Simulation summary

PBEsol predicts that HgCdBeS3 (P3m1) has an electron band mass of 0.13 m₀. r2SCAN+D3(BJ) gives ordered BaSe0.5S2.5 (C2) a directionally averaged hole effective mass (harmonic mean) of 0.860 m₀. LDA gives NaKTeBr6 (P312) (under uniaxial strain of +1% in the [11-20] direction, other dimensions fixed) an energy difference ΔE with respect to the unstrained lattice of 0.114 meV atom⁻¹ and a uniaxial stress (+ tensile, − compressive) of 0.222 GPa. HISS predicts that Pd2KP2 (I4/mmm) has a V/N of 22.0 Å³ per atom.